Calculated properties

Task: estimate the PBEsol+U+V (U and V by linear response) result for Mn2 S1 Se1 (space group R3̄m, rhombohedral) (element: Mn).
Answer: largest moment of an atom by PBEsol+U+V 4.43 μB